compound	system	method	result
Ce-substituted Pca2₁ ZrO₂, 6.25% of cation sites	(111) film at -3% biaxial strain, one quasi-random Zr30Ce2O64 cell	r2SCAN+rVV10	mean Z* of Ce 5.59 e; mean Z* of Zr 5.41 e; mean Z* of O -2.71 e
P42/nmc HfO₂ with 6.25 cation% Ce layered plane by plane into adjacent cation planes normal to the polar phase's c-axis	stress-free, Hf30Ce2O64 cell	r2SCAN+rVV10	mean Z* of Ce 5.32 e; mean Z* of Hf 5.31 e; mean Z* of O -2.65 e